First-principles data

We ran LDA on Bi$_{2}$Mg$_{10}$NiRh$_{7}$ [Imm2, orthorhombic] (middle pair) and found that its electronic DOS in a window of about ±0.4 eV centered on the Fermi energy is 0.539 states/eV per atom.
When SrFe12O19 [P63/mmc] is calculated with BLYP, the electronic DOS in a window of about ±0.4 eV centered on the Fermi energy is 0.766 states/eV per atom, the spin polarization near the Fermi level is -82.15 % and the largest single-site spin moment (m$_{max}$) is 3.514 Bohr magnetons.
When CuIn$_{6}$NiPd$_{4}$ [I4/mmm, tetragonal] is calculated with PBEsol, the bulk modulus K is 131 GPa.
We ran r2SCAN on bromine replacing phosphorus in GaP (1 in 16) and found that its energy of substitution is 2.78 eV.